Computed values

Calculations on antisite disorder in Os2Al3 (I4/mmm) (long-range order parameter 0.00, where 1 is ordered and 0 random, begun with parallel moments) with GGA-PBEsol (remark: the lattice partly rebuilt itself on relaxing; a cell changed shape, which a film might not allow) yield a typical nearest-neighbour Os–Os separation of 2.71 Å, a typical interatomic distance from osmium to the closest aluminum atom of 2.51 Å and a typical nearest-neighbour Al–Al separation of 2.61 Å.
Calculations on amorphous OsSi (melt-quenched) with GGA-PBEsol (remark: not fully relaxed; a learned potential made the glass) yield a typical nearest Os–Os distance of 2.75 Å, a typical nearest-neighbor distance d_NN from Os sites to Si atoms of 2.37 Å and a typical nearest Si–Si distance of 2.58 Å.